r²SCAN run on Ag5Zn4Al [#166] finished: formation energy = -0.03 eV/atom
r2SCAN+rVV10 run on Ca(OH)Br [#186] finished: net magnetic moment = 0.00 μB/atom
r²SCAN run on Mg5Ag2Sb4 [P-42m] finished: shear modulus = 21 GPa, Young's modulus = 54 GPa
r²SCAN run on UMn2 [Fd-3m] finished: shear modulus = 66 GPa, Young's modulus = 150 GPa
Boltzmann equation in r2SCAN+rVV10, with Ba's mass set to 87.6 run on BaBe8As2P4 [#71], temperature: 300, mass of: Ba, mass: 87.6 finished: mean width of the phonons, as a share of their frequency, at 300 K by the Boltzmann equation in r2SCAN, with one element's mass changed = 1.25 %, share of the lattice thermal conductivity that is tunnelling between modes at 300 K by the Boltzmann equation in r2SCAN, with one element's mass changed = 2.89 %, share of the heat-carrying phonons' scattering that is by four-phonon collisions at 300 K by the Boltzmann equation in r2SCAN, with one element's mass changed = 8.2 %, free path beyond which half of the heat is carried at 300 K by the Boltzmann equation in r2SCAN, with one element's mass changed = 17.2 nm
r²SCAN run on low cristobalite (SiO2), (111) surface finished: surface energy = 2.03 J/m2; vs experimental value: SiO2 (phase not stated): mean surface energy 0.307 J/m² (silica)
DD-RSH-CAM run on rhombohedral Ca3SiO5 [#160] finished: theoretical band gap = 6.67 eV
r2SCAN+U run on Cu3Ti3O8 [C2/m] finished: net magnetic moment = 0.00 μB/atom
derived from AMSET without the carriers' screening of phonons (r2SCAN's bands fitted to HSE06's, with spin-orbit coupling), and from the phonons' Boltzmann equation (r2SCAN+U+rVV10) run on CsNi2CoO6 [#162], temperature: 300 finished: peak figure of merit with electrons at 600 K for the lattice scaled from 300 K = 0.010
r²SCAN run on (310) RbBiSb surface [#12] finished: surface energy = 0.23 J/m2
r²SCAN run on LiTaO2 [R3m] finished: shear modulus = 90 GPa, Young's modulus = 230 GPa
r2SCAN0 run on Cs2Ge4O9 [#19] finished: net magnetic moment = 0.00 μB/atom
GGA-PBEsol run on Ca2TcC2 [#62] finished: density = 3.88 g/cm³, states at Fermi level = 0.21 per eV per atom
r2SCAN+rVV10 run on SrCa(O2)2 [#5] finished: formation energy = -2.18 eV/atom
r2SCAN+rVV10 run on (11-1) Mg2Cd8Sb3As17 surface [#5] (remark: perhaps lowered by a distortion) finished: surface energy = 0.70 J/m2
perturbation theory (r2SCAN) run on Ge3TeSe2 [#62], temperature: 600, bands: hse06, carriers: electrons, doping: 19 finished: electronic permittivity, as AMSET was given it = 14.1
r²SCAN run on LuB3O6 [#9] finished: theoretical band gap = 5.73 eV
r²SCAN run on La2AlI3 [#187] finished: width of the hyperbolic range of photon energy = 0.00 eV, chroma C* = 6, lightness L* = 53, redness a* = 1, yellowness b* = -6, least plasma energy over polarisations = 0.10 eV
r²SCAN run on Zr4Ni4GaGe2As [#160] finished: net magnetic moment = 0.00 μB/atom
Boltzmann equation in the hybrid HSE06 run on CsCuO [#63], temperature: 300 finished: mean width of the phonons, as a share of their frequency, at 300 K by the Boltzmann equation in HSE06 = 9.91 %
HSE run on CdInPS [#156], temperature: 300 finished: lattice thermal conductivity in its best direction at 300 K by the Boltzmann equation in HSE06 = 22.11 W/(m K), mean lattice thermal conductivity with one isotope of each element at 300 K by the Boltzmann equation in HSE06 = 22.57 W/(m K), share of the heat-carrying phonons' scattering that is by four-phonon collisions at 300 K by the Boltzmann equation in HSE06 = 21.4 %, free path beyond which half of the heat is carried at 300 K by the Boltzmann equation in HSE06 = 331.0 nm, lattice thermal conductivity along a at 300 K by the Boltzmann equation in HSE06 = 22.11 W/(m K), lattice thermal conductivity along b at 300 K by the Boltzmann equation in HSE06 = 22.11 W/(m K)
Boltzmann equation in PET-MAD, on a structure that the potential relaxed and DFT didn't run on B4As3P [P-43m], temperature: 300 finished: mean lattice thermal conductivity at 300 K by the Boltzmann equation in a learned potential = 339.51 W/(m K), lattice thermal conductivity in its best direction at 300 K by the Boltzmann equation in a learned potential = 339.51 W/(m K), lattice thermal conductivity in its worst direction at 300 K by the Boltzmann equation in a learned potential = 339.51 W/(m K), ratio of the best direction's lattice thermal conductivity to the worst's at 300 K by the Boltzmann equation in a learned potential = 1.00, mean lattice thermal conductivity with one isotope of each element at 300 K by the Boltzmann equation in a learned potential = 356.01 W/(m K), mean width of the phonons, as a share of their frequency, at 300 K by the Boltzmann equation in a learned potential = 0.11 %
Boltzmann equation in r2SCAN+rVV10 run on CuAu-ordered InGaP2, temperature: 300 finished: mean lattice thermal conductivity in r2SCAN with dispersion forces at 300 K = 58.3 W/(m K), lattice thermal conductivity in its worst direction at 300 K by the Boltzmann equation in r2SCAN = 50.85 W/(m K), ratio of the best direction's lattice thermal conductivity to the worst's at 300 K by the Boltzmann equation in r2SCAN = 1.22, mean width of the phonons, as a share of their frequency, at 300 K by the Boltzmann equation in r2SCAN = 0.26 %, share of the lattice thermal conductivity that is tunnelling between modes at 300 K by the Boltzmann equation in r2SCAN = 0.05 %
HSE run on HfSnO4 [#65], temperature: 300 finished: lattice thermal conductivity in its best direction at 300 K by the Boltzmann equation in HSE06 = 47.86 W/(m K), mean lattice thermal conductivity with one isotope of each element at 300 K by the Boltzmann equation in HSE06 = 34.44 W/(m K), share of the heat-carrying phonons' scattering that is by four-phonon collisions at 300 K by the Boltzmann equation in HSE06 = 3.5 %, free path beyond which half of the heat is carried at 300 K by the Boltzmann equation in HSE06 = 77.6 nm, lattice thermal conductivity along a at 300 K by the Boltzmann equation in HSE06 = 28.08 W/(m K), lattice thermal conductivity along b at 300 K by the Boltzmann equation in HSE06 = 25.48 W/(m K)
a thermal average over PBEsol's bands (fitted to HSE06's, with spin-orbit coupling) run on LuBiO3 [#148], carriers: electrons finished: electrons' conductivity mass on HSE06's bands = 0.874 mₑ
r²SCAN run on TiTaO3N [#19] finished: formation energy = -2.65 eV/atom
r²SCAN run on ThSi2-type BaGe2 [#141] finished: theoretical band gap = 0.00 eV; vs experimental value: BaGe2 (orthorhombic, Pnma): band gap 1.0 eV
r²SCAN run on TiRe2Al [#225] finished: density = 12.76 g/cm³, energy above competing phases = 246 meV/atom, cohesive energy = 6.05 eV/atom, states at Fermi level = 1.18 per eV per atom
the Boltzmann equation for a metal (r2SCAN, scaled by Ziman's formula, with PBEsol's spin-orbit correction) run on Ta5Mo4B2 [#65], spin-orbit: if heavy finished: phonon-limited resistivity at 77 K by Ziman's formula in r2SCAN, with any correction for spin-orbit coupling = 1.18 μΩ cm
Boltzmann equation in r2SCAN+U run on Y2AlMoO6 [P21/c], temperature: 300 finished: mean width of the phonons, as a share of their frequency, at 300 K by the Boltzmann equation in r2SCAN+U = 1.79 %, share of the lattice thermal conductivity that is tunnelling between modes at 300 K by the Boltzmann equation in r2SCAN+U = 7.15 %
r2SCAN with the gap of HSE06, with independent particles run on MgZnP2S6 [P-31c] finished: highest principal long-wave refractive index = 2.53, energy of the single oscillator that stands for its dispersion = 6.7 eV
DD-RSH-CAM with spin-orbit coupling run on cristobalite-like GeSe2 [#122] finished: theoretical excess of the least direct gap over the band gap by DD-RSH-CAM = 0.37 eV